Calculated properties

yttrium silver bismuth selenide YAg2BiSe4 (Cmm2, orthorhombic) by HSE => calculated minimum direct band gap 1.67 eV
RbClF4 (P4/mmm, tetragonal) by r2SCAN+rVV10 => calculated minimum direct band gap 3.96 eV
MgAl2GeO6 (R3, rhombohedral) by HSE => calculated minimum direct band gap 6.48 eV
cesium barium chromium fluoride CsBaCrF6 (P3m1, trigonal) by r2SCAN+U => calculated minimum direct band gap 4.13 eV